{"formula": "LaFe2Sn", "sg": "P63/mmc, No. 194", "case": "keeping the LaFe2Ge lattice", "xc": "LDA", "electronic density of states near the Fermi level (within about 0.2 eV) [states/eV per atom]": 0.764, "spin polarization around the Fermi energy [%]": -14.41, "highest spin moment of any atom [μ_B]": 1.218, "orbital magnetic moment of the most magnetic element [μ_B]": 0.024}
{"formula": "Cr2Fe3Co2", "sg": "Cm", "xc": "r2SCAN", "remark": "doubtful: it relaxed to a cell whose proportions differ from the given one's by over 8%", "atomic volume [Å³/atom]": 11.3}
{"formula": "PbHg2SSe2", "sg": "P3m1, No. 156", "xc": "PET-OMat-S (machine-learned potential)", "remark": "without LO-TO splitting", "ω_max(Γ) [1/cm]": 172}
{"formula": "In3CuO", "sg": "P4/mbm, No. 127", "case": "keeping the Sc3CuO lattice", "xc": "r2SCAN", "electronic density of states near the Fermi level (within about 0.2 eV) [states/eV per atom]": 0.290}